crystal; symmetry; system; functional; remark; result
Hg2Zn4SeTe5; P3m1; -; HSEsol; -; calculated band gap 0.40 eV
Ti6InSi; P-6m2; -; DFT (PBEsol); without LO-TO splitting; highest zone-center phonon 281 cm⁻¹
ZnMoN2; P63mc; (10-10) plane strained biaxially by +3%; r²SCAN-L; -; calculated band gap 0.00 eV
Y2MnCo2; Immm; -; hybrid DFT (HSE06); -; magnetic moment 1.38 μB per atom
ordered Si0.1Ge0.9; I-4m2; +0.8% [110] uniaxial strain; hybrid DFT (HSE06); -; volume 22.7 Å³ per atom
ScAgSe2; P3m1; -; PET-OMat-S (machine-learned potential); -; bulk modulus 58 GPa
Pb4HgSSe4; R3m; -; DFT (r2SCAN); -; formation energy -0.42 eV per atom
V2Ti2CN; Pm; -; DFT (PBEsol); doubtful: it relaxed to a cell whose proportions differ from the given one's by over 8%; volume 11.4 Å³ per atom
YRhC2; Amm2; +1% [010] uniaxial strain; OFR2; doubtful; mean Fermi velocity 3.498 10⁵ m/s
Sn3S2Se4; P3m1; -; DFT-LDA; doubtful: it includes the strain energy of another functional's geometry; formation energy -0.35 eV per atom
Ti3Rh; Pm-3n; -; r²SCAN+D3(BJ)-ATM; -; volume 15.5 Å³ per atom
Cs2ZrBr5I; I4mm; +1.6% biaxial strain in the (100) plane; DFT (r2SCAN); without LO-TO splitting; highest zone-center phonon 225 cm⁻¹
Ga5N3As2; R3m; (10-10) plane strained biaxially by +2%; CHGNet 0.3.0 (machine-learned potential); -; "energy relative to the unstrained cell 3.086 meV/atom; mean in-plane stress, positive in tension 1.297 GPa"
krypton dichloride; P42/mnm; -; rVV10; -; volume 40.7 Å³ per atom
Ba2InPO6; Fm-3m; +2.25% biaxial strain in the (001) plane; hybrid DFT (HSE06); -; lowest optical phonon at the zone centre (negative if imaginary) 130.7 cm⁻¹
CsZn4P2As; P4/mmm; -; mTASK; -; hole mass (harmonic mean over directions) 0.409 m_e